Simulation summary

r²SCAN+rVV10 predicts that the reaction MoO2Cl2 → MoO2Cl* + Cl* at a full inhibitor layer of acetic acid (bound by AcOH → C2H3O2* + ½ H2; 7.2 per nm²) on clean (111) facet of Pt (supercell area of 1.67 nm²) (remark: not checked against measurements; includes a rearrangement of the surface; the inhibitors move aside, over an unknown barrier) has a reaction energy from the separated reactants to the adsorbed products of -0.69 eV.